formula & space group & system & theory & remark & quadrupole coupling constant e²qQ/h of ⁷⁵As [MHz] & spin density integrated over the atom's Voronoi cell [electrons] \\
\hline
zinc-blende GaAs & F-43m & Ga on As's site next to N on As's site, charge 0, spin 1, about Cs symmetry, nucleus: As with 4 Ga at 2.45 to 2.52 Å, 3.91 Å from the atom with the most spin, mean of 2 alike & r2SCAN on HSE06 geometries & the ground state is unsure & 27.2 & 0.058 \\